DFT results

We ran r2SCAN+rVV10 on a free-standing (011) slab of antipolar orthorhombic (Pbca) Hf₀.₅Zr₀.₅O₂ with 8 cation layers (10.0 x 5.2 x 5.1 Å reference cell for hkl, interleaved Hf and Zr planes, top and bottom surfaces each with 6 H₂O adsorbed per 73 Å² cell) (remark: this method missed its lab check) and found that its surface energy (mean of both faces, relative to the crystal and free H2O at 0 K) is -0.10 J/m² and its energy change from the bare film (per H2O taken up, negative if favorable) is -1.644 eV.